{"formula": "RuAl", "sg": "Pm3̄m", "case": "free-standing 0.63 nm thick (110) film, at 300 K, for charge transport in the [11̄0] direction in a slab of 3 atomic planes", "xc": "PBEsol on rescaled r2SCAN geometries", "remark": "not checked against measurements", "G_ball/W [G₀/nm]": 7.43, "ballistic conductance normalised to cross-sectional area [×10¹⁵ S/m²]": 0.912, "(G_bal/A)/(G_bal/A)_bulk": 0.666, "electrical conductivity normalized to the bulk value for the same constant relaxation time": 0.498}
{"formula": "bare Ru(0001) surface", "case": "reaction [C5H5N]* + Ru(dmbd)(CO)3 → [C5H5N]Ru(dmbd)(CO)2* + CO (Ru(dmbd)(CO)3 = tricarbonyl(2,3-dimethylbutadiene)ruthenium) at a full inhibitor layer of pyridine (bound by pyridine → pyridine*; 2.5 per nm²), 1.57 nm² slab cell, gas phase at 10 Pa", "xc": "transition-state theory on r2SCAN+rVV10", "remark": "not checked against measurements; from a constrained structure, not a true saddle; with estimated vibrations", "activation energy of the reaction from the adsorbed state, from the local Arrhenius slope at 250 °C [eV]": 1.57, "log10 of the prefactor of the reaction from the adsorbed state in s⁻¹ at 250 °C": 11.7, "log10 of the first-order rate constant for reaction of the adsorbed species, in s⁻¹, at 250 °C": -3.4, "base-10 logarithm of the reverse rate coefficient in s⁻¹ at 250 °C": 10.0, "log10 of the reaction probability per surface collision at 250 °C": -15.5}
{"formula": "β-Si3N4(0001) with 6.0 F and 6.0 NH per nm²", "case": "band of the N-H stretch of NH bonded to two Si (9 modes per cell), 1.5 nm² cell", "xc": "rev-vdW-DF2", "remark": "such values missed their lab check in r2SCAN+rVV10", "mean harmonic wavenumber weighted by IR intensity [cm⁻¹]": 3428}
{"formula": "the gas-phase silylation Hf(CH3O)4 + Si2H6 → Hf(CH3O)3(SiH3) + SiH3OCH3", "xc": "PBE0-D3(BJ)//ωB97X-D3(BJ)", "remark": "not checked against measurements", "ΔH_rxn at 298 K [kJ/mol]": 71.3}
{"formula": "a-Ga₂O₃", "case": "Ga atom (bonded to 4 O at 1.82 to 1.90 Å) (the higher in coupling of 2 such), quenched sample no. 1, free of defects", "xc": "HSE06 on r2SCAN geometries", "remark": "such values missed their lab check; a learned potential made the glass", "C_Q (e²qQ/h) of ⁷¹Ga [MHz]": 17.8}
{"formula": "4H-SiC", "sg": "P63mc", "case": "interstitial C, net spin 0 μB at charge +2 and 1 μB at charge +1", "xc": "DD-r2SCAN", "remark": "such values missed their lab check", "lattice relaxation energy in charge state +2, starting from the relaxed structure of charge state +1 [eV]": 0.54, "S (q = +2, from the q = +1 geometry)": 8.3, "effective mode energy in charge state +2, one-dimensional +2/+1 configuration coordinate [meV]": 60, "lattice relaxation energy in charge state +1, starting from the relaxed structure of charge state +2 [eV]": 0.52, "S (q = +1, from the q = +2 geometry)": 7.7, "effective mode energy in charge state +1, one-dimensional +2/+1 configuration coordinate [meV]": 62}
{"formula": "adsorbed bismuth cluster of 4 atoms on single-layer MoS₂", "case": "without surface reaction", "xc": "HSE06+D3(BJ)//r2SCAN+rVV10", "remark": "the same calculation in r2SCAN+rVV10 missed its lab check; the flat form isn't level", "energy of the heaped or upright form less the flat-lying form [eV]": -1.45}
{"formula": "a-Al₂O₃ with a surface OH coverage of 7.2 per nm²", "case": "reaction O-H* + MoF6 → O-MoF5* + HF at a full inhibitor layer of bis(dimethylamino)dimethylsilane (bound by SiMe2(NMe2)2 + H* → SiC4H12N* + C2H7N; 1.8 per nm²), less one molecule per cell,, cell footprint 1.11 nm²", "xc": "rev-vdW-DF2//r2SCAN+rVV10", "remark": "not checked against measurements; one patch of a glass that a learned potential made; the slab has a lower form", "apparent activation energy relative to the separated reactants [eV]": -0.36, "surface reaction barrier starting from the adsorbed state [eV]": 0.49, "shift of the transition-state energy by the inhibitor, inhibited less uninhibited surface, each at its best site [eV]": 0.48, "energy change of reaction from isolated reactants to adsorbed products [eV]": -1.46, "ΔE_rxn (separated reactants → separated products) [eV]": -1.00}
{"formula": "dication [Ru(C₂H₄NO₂)(H₂O)₄]²⁺ in water", "case": "octahedral, doublet, ligand bound by 1 amine N and 1 carboxyl O; ligand, in any protonation state: glycinate", "xc": "ωB97M-V/SMD//B3LYP-D4 with no outer waters", "IAO charge on Ru [e]": 1.35, "intrinsic atomic orbital charge on the glycinate ligand [e]": -0.25, "average net charge per water ligand from IAO population analysis [e]": 0.23, "IAO charge on the most positive H [e]": 0.455, "Ru atomic spin density": 0.91}
{"formula": "reaction SiF₂(NH₂)₂(g) → SiF(NH₂)₂(g) + F(g)", "xc": "r2SCAN-D4//ωB97X-D3(BJ)", "remark": "not checked against measurements", "D_0 [eV]": 6.89}
{"formula": "an O vacancy near the interface of amorphous ZrO2 on amorphous SiO2", "case": "5.4 Å into the amorphous SiO2 from interface 1, total charge 0, reaction: Si-Si + H2 → Si-H + H-Si", "xc": "r²SCAN", "remark": "one path at one site in one model; may include a change elsewhere in the stack; not checked against measurements", "Ea,fwd [eV]": 2.36, "energy of the transition state relative to the final state [eV]": 2.27, "reaction energy ΔEr (EFS − EIS) [eV]": 0.10}
{"formula": "reduced-density amorphous InGaZnO₄ (ρ = 5.24 g cm⁻³)", "case": "O atom (bonded to 2 Ga and 1 Zn; 2.74 Å from the defect) at interstitial H (charge -1; as H on metal; nearest metals Zn at 1.7 Å, Zn at 1.8 Å, Zn at 2.9 Å, In at 3.0 Å and Ga at 3.6 Å)", "xc": "LAK on r2SCAN geometries", "remark": "such values missed their lab check; a learned potential made the glass; usually not the lowest form at this charge; includes a lasting rearrangement of the glass", "¹⁷O QCC (C_Q) [MHz]": 5.31}
{"formula": "Zr₄Al₃", "sg": "P6/mmm", "xc": "LAK", "remark": "not checked against measurements", "ballistic conductance per unit area across the (0001) plane [×10¹⁵ S/m²]": 0.470, "ballistic conductance per unit area across the (101̄0) plane [×10¹⁵ S/m²]": 0.308, "ballistic conductance per unit area across the (112̄0) plane [×10¹⁵ S/m²]": 0.305, "ballistic conductance per unit area across the (101̄1) plane [×10¹⁵ S/m²]": 0.448, "orientation-averaged ballistic conductance per unit area [×10¹⁵ S/m²]": 0.406}
{"formula": "gas-phase dissociative ionization e⁻ + AlH(NEt2) → Al(NEt2) + H⁺ + 2 e⁻", "xc": "CCSD(T)//ωB97X-D3(BJ)", "remark": "not checked against measurements", "minimum energy thermochemically required for the reaction at 0 K [eV]": 15.37}
{"formula": "gaseous TiF2Cl⁻", "case": "triplet, anion of: chlorodifluorotitanium", "xc": "B2GP-PLYP-D3(BJ)//ωB97X-D3(BJ)", "remark": "the singlet is spin-contaminated, so the true gap may differ much; a ground state's spin is unsure", "ΔE(triplet → singlet) excluding zero-point energy [eV]": 0.21}
{"formula": "cyclopentadienyl (Cp) adlayer on N/Ti-terminated TiN(100)", "case": "1.07 nm² of surface per periodic cell", "xc": "r2SCAN+rVV10//rev-vdW-DF2", "remark": "not checked against measurements; a forced packing, past saturation", "integral formation energy per adsorbate at 4.7 nm⁻², CH₄(g)/H₂(g) references [eV]": 6.36, "integral formation energy per adsorbate at 5.6 nm⁻², CH₄(g)/H₂(g) references [eV]": 6.87}
{"formula": "the 180° domain wall on (10-10) in wurtzite Zn0.833Ca0.167O", "case": "the zigzag inversion boundary IDB*, one random arrangement of 216 sites", "xc": "HSE06 on r2SCAN+rVV10 geometries", "remark": "not checked against measurements; the path didn't fully converge", "average Peierls-type barrier for one-step motion of a flat domain wall [mJ/m²]": 203}
{"formula": "NaAg2", "sg": "Fd-3m", "case": "r2SCAN structure", "xc": "PBEsol", "resistivity–mean free path product, constant-λ approximation [×10⁻¹⁶ Ω m²]": 13.9}
{"formula": "Zr₂Si", "sg": "I4/mcm", "xc": "LAK", "remark": "not checked against measurements", "resistivity–mean free path product for transport along a, constant-λ approximation [×10⁻¹⁶ Ω m²]": 30.0, "ρ₀λ product along c (constant mean free path approximation) [×10⁻¹⁶ Ω m²]": 12.0, "ρλ averaged over directions at constant λ [×10⁻¹⁶ Ω m²]": 20.0}
{"formula": "Rh_6 cluster on the clean wurtzite ZnO(101̄0) surface", "case": "most stable structure located, not reacted with the substrate", "xc": "r2SCAN+rVV10", "remark": "this method missed its lab check; rests on an intact structure that is metastable against reacting with the surface", "−E_form per atom of the adsorbed cluster, relative to isolated adatoms (positive = stable) [eV]": 1.53, "energy cost of splitting off one atom as an isolated adatom [eV]": 1.96, "formation energy per atom relative to the bulk metal [eV]": 1.91, "cohesive energy per atom of the adsorbed cluster, including its bonding to the surface, vs. free atoms (positive = bound) [eV]": 3.88, "energy to split into supported clusters of 4 and 2 atoms [eV]": 2.48, "energy to split into supported clusters of 3 and 3 atoms [eV]": 2.19}
{"formula": "aminated monoclinic HfO₂(001) surface with 3.8 NH₂ and 3.8 OH groups per nm² (all in bridging sites)", "case": "inhibitor layer of aniline (bound by aniline + NH2* → C6H6N* + NH3), cell footprint 1.06 nm²", "xc": "r2SCAN+rVV10", "remark": "this method missed its lab check on layers' densities and losses; the slab has a lower form", "ΔE per molecule added, θ = 0 → 0.9 nm⁻² [eV]": -0.04, "ΔE per molecule added, θ = 0.9 → 1.9 nm⁻² [eV]": -0.12, "ΔE per molecule added, θ = 1.9 → 2.8 nm⁻² [eV]": -0.12, "ΔE per molecule added, θ = 2.8 → 3.8 nm⁻² [eV]": -0.22}
{"formula": "clean Ru(0001) vs. amorphous HfO₂ with 6.7 OH/nm²", "case": "initial uptake of MoO2Cl2 with no inhibitor, P_prec = 10 Pa", "xc": "transition-state theory on optB88-vdW//r2SCAN+rVV10 (no better than guessing on published processes)", "remark": "r2SCAN+rVV10 missed its lab check on sticking probabilities; first steps on ideal surfaces, not a film's selectivity; one patch of a glass that a learned potential made; this approach missed its lab check on selectivity; uptake on Ru(0001) may be too high", "decadic logarithm of the uptake rate ratio r(Ru(0001))/r(HfO₂) at 250 °C": 0.0, "decadic logarithm of the uptake rate ratio r(Ru(0001))/r(HfO₂) at 400 °C": 0.0, "decadic logarithm of the uptake rate ratio r(Ru(0001))/r(HfO₂) at 550 °C": 0.1}
{"formula": "monoclinic ZrO2", "sg": "P21/c", "case": "N on O's site next to interstitial H, charge -1, spin 1/2, on the O site with 3 Zr at a mean 2.09 Å, about C1 symmetry, nucleus: N with 1 H at 1.03 Å and 3 Zr at 2.11 to 2.20 Å, part of the defect, 2.17 Å from the atom with the most spin", "xc": "HSE06", "remark": "this charge is never the stable one", "¹⁴N HFC principal value Aii (lowest in magnitude) [MHz]": -0.60, "intermediate-magnitude principal value of the ¹⁴N hyperfine tensor [MHz]": -0.74, "largest-magnitude principal value of the ¹⁴N hyperfine tensor [MHz]": -1.00, "core contribution to A_iso(¹⁴N) [MHz]": 0.32}
{"formula": "reaction Mo(Cp)* + H* → Mo* + CpH* on Mo(110)", "xc": "rev-vdW-DF2", "remark": "the saddle is only one stage's, and another may be higher; the barrier may be far too high, as the path may not begin at the reactant's lowest pose; DFT didn't follow the whole path", "Mo–C distance in the transition state, breaking bond [angstrom]": 3.46, "d(C–H) at the transition state for the incipient bond [angstrom]": 1.15, "imaginary frequency of the transition state (magnitude, rigid slab) [cm⁻¹]": 33, "net Bader charge of the adsorbate at the transition state [e]": -1.18, "zero-point energy correction to the forward activation energy [eV]": 0.12}